First-principles data

Au (space group Fm-3m, cubic), vacancy-assisted K migration, replacing gold, with a gold-site vacancy as its partner by RPBE on r2SCAN geometries (remark: the same calculation in r2SCAN missed its lab check on differences between solutes) -> activation energy of diffusion with equilibrium vacancies 0.34 eV, Q at fixed vacancy concentration 0.05 eV
TaC (space group Fm-3m, cubic), vacancy-assisted Rh migration, substitutional on the C site, paired with a C vacancy, chemical potentials limited by the elemental phases or spontaneous vacancy formation, competing compounds neglected by RPBE on r2SCAN geometries (remark: the same calculation in r2SCAN missed its lab check; diffusion in real samples may be far faster) -> activation energy of diffusion with equilibrium vacancies, Ta-rich 2.69 eV, activation energy of diffusion with equilibrium vacancies, C-rich 3.11 eV
TiSi2 (space group Cmcm, orthorhombic), vacancy-assisted Pt migration, replacing titanium, paired with a titanium vacancy, axes a < c < b, rich limits from the pure elements or spontaneous vacancy formation, competing compounds not considered by PBEsol on r2SCAN geometries (remark: the same calculation in r2SCAN missed its lab check; diffusion in real samples may be far faster) -> activation energy of diffusion with equilibrium vacancies, Ti-rich 6.58 eV, activation energy of diffusion with equilibrium vacancies, Si-rich 4.56 eV
AlOs (space group Pm-3m, cubic), vacancy-assisted Y migration, substitutional on the Os site, paired with an Os vacancy, chemical potentials limited by the elemental phases or spontaneous vacancy formation, competing compounds neglected by optB86b-vdW on r2SCAN geometries (remark: the same calculation in r2SCAN missed its lab check; an upper bound; diffusion in real samples may be far faster) -> activation energy of diffusion with equilibrium vacancies, Os-rich 3.87 eV, activation energy of diffusion with equilibrium vacancies, Al-rich 3.13 eV
Al2Pt (space group Fm-3m, cubic), vacancy-assisted Bi migration, substitutional on the Al site, paired with an Al vacancy, chemical potentials limited by the elemental phases or spontaneous vacancy formation, competing compounds neglected by optB86b-vdW on r2SCAN geometries (remark: the same calculation in r2SCAN missed its lab check; diffusion in real samples may be far faster) -> activation energy of diffusion with equilibrium vacancies, Pt-rich 1.46 eV, activation energy of diffusion with equilibrium vacancies, Al-rich 2.79 eV
Pd2Si (space group P-62m, hexagonal), vacancy-assisted Au migration, substitutional on the Pd site, paired with a Pd vacancy, chemical potentials limited by the elemental phases or spontaneous vacancy formation, competing compounds neglected by RPBE on r2SCAN geometries (remark: the same calculation in r2SCAN missed its lab check; diffusion in real samples may be far faster) -> activation energy of diffusion with equilibrium vacancies, Pd-rich 2.35 eV, activation energy of diffusion with equilibrium vacancies, Si-rich 1.36 eV
Ta2C (space group P-3m1, trigonal), vacancy-assisted La migration, substitutional on the Ta site, paired with a Ta vacancy, chemical potentials limited by the elemental phases or spontaneous vacancy formation, competing compounds neglected by optB86b-vdW on r2SCAN geometries (remark: the same calculation in r2SCAN missed its lab check; diffusion in real samples may be far faster) -> activation energy of diffusion with equilibrium vacancies, Ta-rich 7.50 eV, activation energy of diffusion with equilibrium vacancies, C-rich 6.51 eV
NbN (space group P-6m2), Ag migration by the vacancy mechanism, on Nb's site, paired with a vacancy of Nb, rich limits set by the pure elements or spontaneous vacancies, ignoring other compounds by RPBE on r2SCAN geometries (remark: the same calculation in r2SCAN missed its lab check; diffusion in real samples may be far faster) -> activation energy of diffusion with equilibrium vacancies, Nb-rich 5.19 eV, activation energy of diffusion with equilibrium vacancies, N-rich 3.28 eV